Y3NiPt2Zn3 (P-62m)
functional: r2SCAN
electron phonon coupling lambda: 0.60
three lowest branches share of lambda: 23 %
superconducting temperature: 2.0 K
superconducting temperature anisotropic: 2.0 K
superconducting temperature by McMillan's formula: 2.2 K
superconducting temperature by Allen and Dynes formula: 2.2 K

C8H10K2N2Zn (C2/c)
functional: r2SCAN and r2SCAN+rVV10
electronic permittivity: 2.44
ionic permittivity: 1.89
refractive index: 1.56
birefringence: 0.014
reflectance below the gap: 0.048
electronic polarisability: 23.3 Å³ per formula unit

BaMgS2 (Cmcm)
functional: r2SCAN+rVV10
remark: has imaginary modes; without LO-TO splitting
highest zone-center phonon: 416 cm-1

orthorhombic CaTi4N6 (Cmcm)
functional: r2SCAN
highest polar longitudinal frequency: 904 cm-1